DFT results

Task: estimate the PET-OMAD-S (machine-learned potential) result for rhombohedral ZnGePAs (space group R3m) (+2% (0001) biaxial strain).
Answer: energy relative to the unstrained structure 7.180 meV atom⁻¹ and half-trace of the in-plane stress tensor (compression negative) 2.662 GPa

Task: estimate the r²SCAN+rVV10 result for monoclinic WCrO6 (space group Pm).
Answer: volume 14.3 Å³/atom

Q: What does PBE+D3(BJ) give for MgCdZn4O6 (space group Cm) (-1.6% uniaxial strain along [010])?
A: The conduction-band effective mass is 0.15 m_0.

Task: estimate the DFT-r2SCAN result for monoclinic YGa2Al2N5 (space group Cm).
Answer: calculated smallest valence-to-conduction band gap at the same k-point 2.350 eV

Task: estimate the SevenNet-0 (machine-learned potential) result for orthorhombic PdNi3Si8 (space group Cmmm).
Answer: ΔE_f -0.34 eV per atom

Task: estimate the PET-OMat-S (machine-learned potential) result for zinc blende tin monocarbide.
Answer: estimated Vickers hardness (empirical correlation) 13.23 GPa, v_L (polycrystal) 5.968 km/s, transverse wave speed c_T in a polycrystalline solid 3.640 km/s and elastic Debye temperature θ_D 471.0 K

Task: estimate the DFT-PBEsol result for Ga2AlBAs4 (space group P3m1) (-3% uniaxial strain along [1-100]).
Answer: lowest optical phonon frequency at Γ (imaginary shown as negative) 47.67 cm-1

Q: What does DFT-r2SCAN give for a two-dimensional crystal of MoW2S3Se3?
A: The calculated smallest valence-to-conduction band gap at the same k-point is 1.800 eV.

Task: estimate the PET-OMat-S (machine-learned potential) result for MnFeNi2 (space group Pmmm) (remark: not the ground state; doubtful: it relaxed to a cell whose proportions differ from the given one's by over 8%).
Answer: volume 11.7 Å³/atom

Q: What does PBE+U give for tetragonal Cr2OsO6 (space group P42/mnm)?
A: The volume is 10.7 Å³/atom.

Task: estimate the DFT-PBEsol result for trigonal HfZrVS6 (space group P3m1).
Answer: volume 19.2 Å³/atom

Task: estimate the MACE-MPA-0 (machine-learned potential) result for tetragonal PbSrZrSnO6 (space group P4/mmm).
Answer: volume 14.4 Å³/atom

Task: estimate the DFT (LDA) result for a two-dimensional crystal of ordered Sn0.5Ge0.5S0.5Se0.5 (biaxially strained in plane by +4%).
Answer: ⟨d_NN⟩ 2.513 Å, out-of-plane distance between the outermost atoms 2.582 Å, shortest Sn nearest-neighbour distance 2.528 Å and distance from Sn to its farthest first-shell neighbor 2.803 Å

Q: What does DFT-PBEsol give for CsCl-type VMn?
A: The C44 is 94.62 GPa, the directionally averaged bare plasma frequency is 4.918 eV, the (ρλ)_avg over directions is 12.70 10⁻¹⁶ Ω m², the Poisson's ratio (Hill) is 0.292, the v_L (polycrystal) is 7.528 km/s and the transverse wave speed c_T in a polycrystalline solid is 4.083 km/s.

Q: What does r²SCAN+D3(BJ) give for hexagonal W2MoReS8 (space group P-6m2) (P = 2 GPa)?
A: The volume is 17.2 Å³/atom.

Task: estimate the GFN1-xTB (tight binding) result for Mo2S3Se (space group P3m1) (remark: doubtful: it relaxed to a cell whose proportions differ from the given one's by over 8%).
Answer: C33 78.55 GPa, C44 6.76 GPa and Poisson's ratio (Hill) 0.298